First-principles data

Within ωB97M-V//ωB97X-D3(BJ), the gas-phase ion-pair formation e⁻ + PH2(tBu) → PH2⁻ + tBu⁺ + e⁻ (remark: not checked against measurements) is found to have a thermochemical threshold energy at 0 K of 8.17 eV.
The reaction Hf(NEtMe)4 → Hf(NEtMe)3* + NEtMe* (Hf(NEtMe)4 = tetrakis(ethylmethylamido)hafnium) at a full inhibitor layer of (dimethylamino)trimethylsilane (bound by SiMe3(NMe2) → SiC5H14N* + ½ H2; 2.0 per nm²) on bare W(110) slab (1.48 nm² supercell, gas pressure 10 Pa) was studied in transition-state theory on r2SCAN+rVV10 (remark: not checked against measurements; the inhibitors move aside, over an unknown barrier; with estimated vibrations), where its log10 of the prefactor of the reaction from the adsorbed state in s⁻¹ (250 °C) equals 9.6 and its log10 of the rate constant of the reaction from the adsorbed state in s⁻¹ (250 °C) equals -12.0.